Computed values

amorphous SiC:H with a hydrogen content of 42 at.% (simulation cell Si40C44H60), one CO2 molecule
functional: PBE0-D3(BJ) on r2SCAN+rVV10 geometries
remark: not checked against measurements; the glass is a bond-switching model; for the intact gas, which may also react with the glass; in some cells the barrier is only a lower bound for its path
median permeation barrier over 5 cells (highest point on the lowest-barrier path through the glass, relative to the free gas): 1.64 eV
median diffusion barrier over 5 cells (highest point on the lowest-barrier path through the glass, relative to the lowest-energy site): 1.54 eV